Computed values

compound	space group	system	observed	functional	remark	result
Mg2TeCl2	C2/m	-	-	r²SCAN+D3(BJ)	-	cell volume per atom 24 Å3/atom
BiLi₆Sb	C2/m	-	-	SevenNet-l3i5 (machine-learned potential)	-	cell volume per atom 21 Å3/atom
spinel nickel orthogermanate	-	Se substitutional on Ni (Se_Ni), dopant: Se, 25%	-	PBEsol+DMFT	-	long-time d-shell moment in the paramagnet (maximum over sites) 1.846 μB; highest instantaneous on-site magnetic moment of the d electrons 1.889 μB
Ir3PtGe4	Pm	Al substituting for Ge (next to 4 Ir and 2 Pt), 1 in 16	-	HSE06	-	energy of substitution -0.5 eV
AgCaSi₂Zn	I4̄m2	neutral Ag vacancy (V_Ag), 25-atom simulation cell	-	r2SCAN	-	average nearest-neighbor outward relaxation at the defect site -0.098 Å; maximum atomic displacement in the host lattice 0.102 Å
ordered K₂CuAs₀.₅Sb₀.₅	Amm2	neutral K vacancy (V_K) (site 2 of 2), 32-atom supercell, referenced to the pure elements	-	PET-OMat-S (machine-learned potential)	-	defect formation energy 0.9 eV
In₅Sn₂	C2/m	(001) slab, 14.7 Å thick film	-	r2SCAN	-	work function Φ 4.1 eV
As₃Ca₂MgRh₄	P4̄m2	Si substitutional on As (Si_As) (4-fold site), 1 out of 12	-	HSE06	-	energy of substitution -0.3 eV
ordered In₀.₅Ga₀.₅Sb	Pmc2₁	-	In0.5Ga0.5Sb (alloy, F-43m): band gap 0.34 eV	HSE06	-	calculated max. energy gap near EF 0.357 eV; calculated HOMO-LUMO gap 0.357 eV
CrGeO₄	I4₁md	(110) slab, 4.4 Å thick film	-	r²SCAN+rVV10	-	largest atomic spin magnetic moment 1.702 μB
PbPd₂Sc₂	P4/mbm	neutral Pb vacancy (V_Pb), 30-atom supercell, referenced to the pure elements	-	HSE06	doubtful: it includes the strain energy of another functional's geometry	defect formation energy 2.3 eV
MoNbW₄	C2/m	-	-	PET-OMAD-S (machine-learned potential)	-	Hill-averaged shear modulus GH 102.4 GPa; Young's modulus (Voigt–Reuss–Hill average) 272.2 GPa; Voigt-Reuss-Hill Poisson ratio ν_VRH 0.329; longitudinal wave speed cL in a polycrystal 4.999 km/s; polycrystalline transverse sound velocity 2.524 km/s; elastic Debye temperature θD 335.0 K